Within PET-OMAD-S (machine-learned potential), TaReMoP3 in P-6 is found to have a heat of formation of -0.69 eV per atom. NaAsCO in R3m was studied in DFT-LDA, where its heat of formation equals -0.33 eV per atom. WSiC2 in P-4m2 was studied in DFT (PBEsol), where its heat of formation equals 0.30 eV per atom. ordered Sc0.5In0.5N in R3m was studied in PET-OMat-S (machine-learned potential), where its heat of formation equals -0.81 eV per atom. ordered YAs0.75P0.25 in Pm-3m was studied in DFT (PBEsol), where its heat of formation equals -1.60 eV per atom. AlB2P2As in I-4m2 was studied in DFT (PBE), where its heat of formation equals -0.18 eV per atom. Within DFT (PBE), ZrNbCN in P3m1 is found to have a heat of formation of -1.07 eV per atom. Ti2HfCN2 in I4mm was studied in DFT-LDA (remark: doubtful: it includes the strain energy of another functional's geometry), where its heat of formation equals -1.98 eV per atom. ordered ScSe0.25S0.75 in Pm-3m was studied in optB88-vdW (remark: doubtful: it includes the strain energy of another functional's geometry), where its heat of formation equals -2.05 eV per atom. Within r2SCAN meta-GGA, PtRh in R-3m is found to have a heat of formation of 0.00 eV per atom. CaCd2 in P6/mmm was studied in DFT (PBEsol), where its heat of formation equals -0.34 eV per atom. Na2BeO2 in I4/mmm was studied in DFT (PBEsol), where its heat of formation equals -1.78 eV per atom. ordered Hf0.5Ti0.5C in I41/amd was studied in r2SCAN meta-GGA, where its heat of formation equals -1.04 eV per atom. Ni3RhAl4 in Im-3m was studied in DFT (PBE), where its heat of formation equals -0.72 eV per atom. TiWCuAl in F-43m was studied in PET-MAD-S 1.6 (machine-learned potential), where its heat of formation equals 0.12 eV per atom. TaNbC2 in P4/mmm was studied in r2SCAN meta-GGA, where its heat of formation equals -0.72 eV per atom. Within DFT-LDA, TiMoZrC in P63mc (remark: doubtful: it includes the strain energy of another functional's geometry) is found to have a heat of formation of -0.31 eV per atom. ordered Cs0.25Li0.75F in Pm-3m was studied in DFT (PBE), where its heat of formation equals -2.30 eV per atom. Na4HI3 in Pm-3m was studied in DFT-LDA, where its heat of formation equals -1.22 eV per atom. Within DFT-LDA, Ga4PAsSb2 in I-42m (remark: doubtful: it includes the strain energy of another functional's geometry) is found to have a heat of formation of -0.20 eV per atom. YAuGe in P63mc was studied in DFT (PBE), where its heat of formation equals -0.86 eV per atom. RhPtTi2 in P4/mmm was studied in DFT (PBEsol), where its heat of formation equals -0.78 eV per atom. Nb2InC MAX phase in P63/mmc was studied in DFT (PBE), where its heat of formation equals -0.50 eV per atom. MoCu2Al in F-43m was studied in DFT (PBE), where its heat of formation equals 0.16 eV per atom.